gaseous Re(OH)2, name: dihydroxorhenium | ωB97X-D3(BJ) (remark: a ground state's spin is unsure) | E_ZPE 0.699 eV | minimum harmonic frequency ω_min 63 cm⁻¹ | highest harmonic frequency ω_max 3878 cm⁻¹
gaseous InMe2Br⁺, doublet, cation of: bromodimethylindium | ωB97X-D3(BJ) | E_ZPE 1.918 eV
gaseous Ni(PF3)2⁺, doublet, cation of: bis(trifluorophosphine)nickel | ωB97X-D3(BJ) | E_ZPE 0.592 eV
gaseous TiOCl⁺, singlet, cation of: chlorooxotitanium | ωB97X-D3(BJ) | E_ZPE 0.123 eV
gaseous RuH2F2⁻, doublet, anion of: difluorodihydridoruthenium | ωB97X-D3(BJ) | E_ZPE 0.451 eV | minimum harmonic frequency ω_min 138 cm⁻¹ | highest harmonic frequency ω_max 2168 cm⁻¹
gaseous AlMe3(SMe2)⁺, doublet, cation of: (dimethyl sulfide)trimethylaluminium | ωB97X-D3(BJ) | E_ZPE 5.000 eV
gaseous Ru(acac)2(CO)2⁻, doublet, anion of: bis(acetylacetonato)dicarbonylruthenium | ωB97X-D3(BJ) | E_ZPE 6.581 eV
gaseous OsS2, name: osmium disulfide | ωB97X-D3(BJ) | E_ZPE 0.082 eV
gaseous CoCp2⁻, triplet, anion of: bis(cyclopentadienyl)cobalt | ωB97X-D3(BJ) | E_ZPE 4.468 eV
gaseous BMeI⁺, singlet, cation of: iodo(methyl)boron | ωB97X-D3(BJ) | E_ZPE 1.070 eV | minimum harmonic frequency ω_min 260 cm⁻¹ | highest harmonic frequency ω_max 3114 cm⁻¹
gaseous Zr(SiCl3)Cl3⁺, doublet, rearranged, cation of: trichloro(trichlorosilyl)zirconium | ωB97X-D3(BJ) | E_ZPE 0.285 eV | minimum harmonic frequency ω_min 14 cm⁻¹ | highest harmonic frequency ω_max 713 cm⁻¹
gaseous SeEtCl⁺, doublet, cation of: chloro(ethyl)selenium | ωB97X-D3(BJ) | E_ZPE 1.839 eV
gaseous Cu(CNMe)⁺, singlet, cation of: (methyl isocyanide)copper | ωB97X-D3(BJ) | E_ZPE 1.301 eV | minimum harmonic frequency ω_min 145 cm⁻¹ | highest harmonic frequency ω_max 3199 cm⁻¹
gaseous RhCp(thf)⁺, doublet, cation of: (cyclopentadienyl)(tetrahydrofuran)rhodium | ωB97X-D3(BJ) | E_ZPE 5.563 eV
gaseous WH2Cl⁻, quintet, anion of: chlorodihydridotungsten | ωB97X-D3(BJ) | E_ZPE 0.302 eV
gaseous TeF6⁺, doublet, cation of: tellurium hexafluoride | ωB97X-D3(BJ) | E_ZPE 0.374 eV | minimum harmonic frequency ω_min 96 cm⁻¹ | highest harmonic frequency ω_max 804 cm⁻¹
gaseous WFCl4⁺, singlet, cation of: tetrachlorofluorotungsten | ωB97X-D3(BJ) | E_ZPE 0.232 eV | minimum harmonic frequency ω_min 75 cm⁻¹ | highest harmonic frequency ω_max 713 cm⁻¹
gaseous AsO2I⁻, doublet, anion of: iododioxoarsenic | ωB97X-D3(BJ) | E_ZPE 0.165 eV
gaseous Mo(NH2)2⁺, quartet, cation of: diamidomolybdenum | ωB97X-D3(BJ) | E_ZPE 1.373 eV | minimum harmonic frequency ω_min 106 cm⁻¹ | highest harmonic frequency ω_max 3604 cm⁻¹
gaseous Ti(OMe)3⁻, singlet, anion of: trimethoxotitanium | ωB97X-D3(BJ) (remark: more diffuse functions might bind the anion more) | E_ZPE 3.315 eV
gaseous TiEtCl⁺, doublet, cation of: chloro(ethyl)titanium | ωB97X-D3(BJ) | E_ZPE 1.759 eV
gaseous GeF2(NH2)2⁻, doublet, anion of: diaminodifluorogermane | ωB97X-D3(BJ) | E_ZPE 1.510 eV
gaseous NbMe2⁻, quintet, anion of: dimethylniobium | ωB97X-D3(BJ) (remark: a ground state's spin is unsure) | E_ZPE 1.796 eV
gaseous TaCl4(NC4H8)⁻, doublet, anion of: tetrachloro(pyrrolidino)tantalum | ωB97X-D3(BJ) | E_ZPE 3.385 eV
gaseous SiH(OEt)2⁺, singlet, cation of: diethoxohydridosilicon | ωB97X-D3(BJ) | E_ZPE 4.156 eV
gaseous SiH2(SMe)⁻, singlet, anion of: dihydrido(methanethiolato)silicon | ωB97X-D3(BJ) | E_ZPE 1.458 eV | minimum harmonic frequency ω_min 153 cm⁻¹ | highest harmonic frequency ω_max 3122 cm⁻¹
gaseous Hf(SiH3)4, name: tetrakis(silyl)hafnium | ωB97X-D3(BJ) | E_ZPE 2.562 eV
gaseous Si(iPr)F3, name: trifluoro(isopropyl)silane | ωB97X-D3(BJ) | E_ZPE 2.835 eV
gaseous TiH(NHMe)3, name: hydridotris(methylamido)titanium | ωB97X-D3(BJ) | E_ZPE 4.568 eV
gaseous Zr(MeCp)2⁻, quartet, anion of: bis(methylcyclopentadienyl)zirconium | ωB97X-D3(BJ) | E_ZPE 6.045 eV
gaseous ZrF4(py)⁺, doublet, in loosely held pieces, cation of: tetrafluoro(pyridine)zirconium | ωB97X-D3(BJ) | E_ZPE 2.631 eV
gaseous ScHCl2⁺, doublet, rearranged, cation of: dichlorohydridoscandium | ωB97X-D3(BJ) | E_ZPE 0.268 eV